Simulation summary

Task: estimate the GGA-PBEsol result for HgMgS3Zn [Cm, No. 8].
Answer: formation energy -0.8 eV/atom

Q: What does GGA-PBEsol give for O8TaVY2 [I-4m2, No. 119]?
A: The formation energy is -3.2 eV/atom.

Task: estimate the r2SCAN+D3(BJ) result for AlBa2BrO3 [P4/nmm, No. 129].
Answer: formation energy -3.0 eV/atom

Task: estimate the optPBE-vdW result for Al2MgSr [R3m, No. 160].
Answer: formation energy -0.1 eV/atom

Task: estimate the HSE result for Cd4SO3 [P-43m] (remark: doubtful: it includes the strain energy of another functional's geometry).
Answer: formation energy -0.9 eV/atom

Q: What does r2SCAN+rVV10 give for Ti2SnS5Se [P3m1]?
A: The formation energy is -1.2 eV/atom.

Task: estimate the PET-OMat-S (machine-learned potential) result for alpha2-GaTi3.
Answer: formation energy -0.3 eV/atom

Q: What does PET-OMAD-S (machine-learned potential) give for In2Ga2BNP4 [Cm]?
A: The formation energy is -0.1 eV/atom.

Q: What does MACE-MPA-0 (machine-learned potential) give for Ge2O12Y5 [C2/m, No. 12]?
A: The formation energy is -3.1 eV/atom.

Task: estimate the DFT-LDA result for HgMgS2 [P3m1].
Answer: formation energy -0.9 eV/atom

Q: What does DFT-LDA give for Li7Ni [Fm-3m, No. 225]?
A: The formation energy is 0.1 eV/atom.

Task: estimate the OFR2 result for SrLaAu2Sb2 [P-3m1] (remark: doubtful: it includes the strain energy of another functional's geometry).
Answer: formation energy -1.0 eV/atom

Task: estimate the BEEF-vdW result for AgPtRuTi [Pmmm, No. 47].
Answer: formation energy -0.2 eV/atom

Q: What does RPA@r2SCAN give for lithium hexafluoroarsenate [Fm-3m, No. 225]?
A: The formation energy is -2.5 eV/atom.

Task: estimate the r²SCAN result for Al2CTe [I-42d, No. 122].
Answer: formation energy -0.3 eV/atom

Task: estimate the GGA-PBEsol result for Nb3TiC2N2 [Pmm2].
Answer: formation energy -1.1 eV/atom

Task: estimate the r2SCAN+D3(BJ)-ATM result for F6HgSr2 [Immm, No. 71].
Answer: formation energy -3.4 eV/atom

Task: estimate the DFT-LDA result for Pb2As2STe4 [R3m] (remark: doubtful: it includes the strain energy of another functional's geometry).
Answer: formation energy -0.1 eV/atom

Task: estimate the HSE result for CLa2Se [P63/mmc, No. 194].
Answer: formation energy -1.1 eV/atom

Task: estimate the GGA-PBEsol result for AlAsGa2S3 [Cm, No. 8].
Answer: formation energy -0.7 eV/atom

Task: estimate the GGA-PBEsol result for GaNV3 [Cmcm, No. 63].
Answer: formation energy -0.8 eV/atom

Q: What does GGA-PBEsol give for Ge2Si2WZr [P4mm, No. 99]?
A: The formation energy is -0.4 eV/atom.

Q: What does SevenNet-0 (machine-learned potential) give for AgGaMgS4Zn [I-4, No. 82]?
A: The formation energy is -0.8 eV/atom.

Task: estimate the MACE-MPA-0 (machine-learned potential) result for AgMgSr4 [P4/mmm, No. 123].
Answer: formation energy -0.1 eV/atom

Task: estimate the rVV10 result for Ga2Al3Se8 [C2/m] (remark: doubtful: it includes the strain energy of another functional's geometry).
Answer: formation energy -0.6 eV/atom

Task: estimate the r²SCAN result for Ta3Ru [Immm].
Answer: formation energy -0.3 eV/atom

Q: What does MS-PBEl give for BeCd3O4 [I-42m, No. 121]?
A: The formation energy is -1.3 eV/atom.

Task: estimate the RPA@r2SCAN result for CuAlCl4 [I-4] (remark: doubtful: it includes the strain energy of another functional's geometry).
Answer: formation energy -1.4 eV/atom

Task: estimate the GGA-PBEsol result for At2BaH2O2Zn [Cm, No. 8].
Answer: formation energy -1.4 eV/atom

Q: What does HSE give for GeSi2Sn3 [Imm2, No. 44]?
A: The formation energy is 0.1 eV/atom.

Q: What does GGA-PBEsol give for Ga2Ir [P-62m, No. 189]?
A: The formation energy is -0.4 eV/atom.

Task: estimate the DFT-LDA result for Sc2NiSb [Amm2].
Answer: formation energy -0.7 eV/atom